DFT results

| Crystal | Space group | Case | Method | Result |
|---|---|---|---|---|
| Ag1 Al1 La1 Sr1 | F4̄3m, no. 216 | lattice parameters set to SrLaAgSn values | WC | density of states within about 0.2 eV of the Fermi level 0.771 states/eV per atom; mean Fermi velocity 3.841 10⁵ m/s |
| Be1 C1 N2 | I4̄m2, no. 119 | - | M06-SX | computed band gap 5.61 eV |